HSE06 ΔSCF on r2SCAN+rVV10 geometries predicts that a Co atom (in CoHO2; bonded to O, and to 2 O of the surface) of the adsorbed product of the step O-Co(C5H5)* + H2O2 → O-Co(OOH)* + CpH (earlier: CoCp2 binds at O-H and loses Cp as CpH) on α-cristobalite SiO2(101) with 4.9 single silanols per nm² (coverage 0.61 per nm²) (remark: not checked against measurements; the product may have lower forms; less sure, as electrons probably drifted into a level that the hole pulls down; about the mean of a spin-split line; functionals disagree widely; less sure for a transition metal in a compound) has a Co 2p3/2 core-level shift relative to Co bonded to 7 C in gas-phase CpCo(CO)2 of 1.54 eV.

RPBE ΔSCF on r2SCAN+rVV10 geometries gives a surface Co atom (bonded to 9 Co, and to C of the adsorbate; 0.1 Å above the adsorbate-free surface's top heavy atom; one of 3 alike) beside intact adsorbed CO on clean Co(0001) (coverage 1.19 × 10¹⁴ cm⁻²) (remark: about the mean of a spin-split line) a Co 2p3/2 binding energy shift relative to the substrate peak of -0.12 eV.

PBEsol ΔSCF on r2SCAN+rVV10 geometries gives a Co atom (bonded to 3 C and N, and to 2 Ru of the surface) of intact adsorbed Co(CO)3(NO) on clean Ru(0001) (coverage 0.99 × 10¹⁴ cm⁻²) (remark: not checked against measurements; partly dissociated, with a bond stretched by over 18%; less sure for a transition metal in a compound) a work-function-corrected Co 2p3/2 binding-energy shift (φ of the adsorbate-free surface added) relative to Co coordinated by N and 3 C in the free Co(CO)₃(NO) molecule of -3.29 eV.

PBEsol ΔSCF on r2SCAN+rVV10 geometries predicts that a Co atom (bonded to 7 C, and to Ge of the surface) of intact adsorbed CoCp(CO)2 on bare Ge(100) slab with p(2×2) dimer buckling (coverage 0.78 × 10¹⁴ cm⁻²) (remark: not checked against measurements; less sure, as electrons probably drifted into a level that the hole pulls down; less sure for a transition metal in a compound) has a Co 2p3/2 core-level shift relative to Co bonded to 7 C in gas-phase CpCo(CO)2 of -0.51 eV.

r2SCAN ΔSCF on r2SCAN+rVV10 geometries gives a Co atom (in C12H10Co2O6; bonded to 4 C and Co, and to 2 Mo of the surface) of reacted dicobalt hexacarbonyl tert-butylacetylene (rearranged) on Mo(110) slab with a p(2×1) array of O adatoms in threefold-coordinated hollows (½ monolayer) (coverage 0.55 × 10¹⁴ cm⁻²) (remark: not checked against measurements; other products may be lower; less sure for a transition metal in a compound) a core-level Co 2p3/2 binding-energy shift (relative to Co bonded to 5 C and Co in gaseous CCTBA, after adding the adsorbate-free surface's work function) of -1.91 eV, an initial-state part of the Co 2p3/2 shift (relative to Co bonded to 5 C and Co in gaseous CCTBA, after adding the adsorbate-free surface's work function) of 0.28 eV and a final-state (screening) part of the Co 2p3/2 shift (relative to Co bonded to 5 C and Co in gaseous CCTBA, after adding the adsorbate-free surface's work function) of -2.19 eV.